DFT results

With r2SCAN+rVV10, we obtain for CaTi₂O₄(001) [Cmcm] grown on gold(III) oxide (100) [Fdd2] a shortest distance across of 2.18 Å and an interface dipole of -3.92 eV.
Calculations on lanthanum lutetium oxide (100) [Pnma] grown on PZT 50/50 (100) [I4mm] [perovskite (110)] with r2SCAN+rVV10 yield a shortest distance across of 1.96 Å.
Calculations on yttrium dihydride (110) [Fm-3m] grown on rubidium fluoride (100) [Fm-3m] with r2SCAN+rVV10 yield a shortest distance across of 2.27 Å and an interface dipole of 1.91 eV.
Calculations on lanthanum monoselenide (100) [Fm-3m] grown on potassium magnesium hydride (110) [Pm-3m] with r2SCAN+rVV10 yield a shortest distance across of 2.30 Å and an interface dipole of -0.34 eV.
With r2SCAN+rVV10, we obtain for antimony(0001) [R-3m] grown on barium hexafluorotitanate (11-20) [R-3m] a shortest distance across of 3.06 Å and an interface dipole of -0.65 eV.
Calculations on terbium(0001) [P6₃/mmc] grown on zirconium(IV) nitride (100) [Pnma] with r2SCAN+rVV10 yield a shortest distance across of 2.17 Å and an interface dipole of -0.25 eV.
Calculations on molybdenum dioxide (010) [P2₁/c] grown on silica(101) [I-42d] with r2SCAN+rVV10 yield a shortest distance across of 1.64 Å.
With r2SCAN+rVV10, we obtain for P42/nmc Nb4O5(100) on P-4m2 AlInP2(100) [zincblende (110)] a shortest distance across of 1.77 Å and an interface dipole of -1.16 eV.
Calculations on P63/mmc PtSn(10-11) on I4/mcm SrS2(001) with r2SCAN+rVV10 yield a shortest distance across of 2.38 Å and an interface dipole of -1.10 eV.
With r2SCAN+rVV10, we obtain for silicon(111) [Fd-3m] grown on silicon nitride (0001) [P6₃/m] a shortest distance across of 1.84 Å.
With r2SCAN+rVV10, we obtain for Pm-3m BaNbO3(100) on Pm-3m Mg3NF3(100) a shortest distance across of 2.07 Å and an interface dipole of 0.78 eV.
With r2SCAN+rVV10, we obtain for tantalum diboride (10-11) [P6/mmm] grown on terbium phosphate (100) [I4₁/amd] a shortest distance across of 1.57 Å and an interface dipole of 0.24 eV.
Calculations on FeAl₆(100) [Cmcm] grown on magnesium germanide (110) [Fm-3m] with r2SCAN+rVV10 yield a shortest distance across of 2.62 Å and an interface dipole of 0.16 eV.
With r2SCAN+rVV10, we obtain for Fm-3m Cu(111) on C2/m Y2Si2O7(110) a shortest distance across of 2.07 Å and an interface dipole of 1.05 eV.
With r2SCAN+rVV10, we obtain for cesium(111) [Im-3m] grown on strontium zinc oxide (001) [Pnma] a shortest distance across of 2.74 Å and an interface dipole of -0.82 eV.
With r2SCAN+rVV10, we obtain for tungsten(100) [Im-3m] grown on KGa₃(112) [I-4m2] a shortest distance across of 2.58 Å and an interface dipole of 0.82 eV.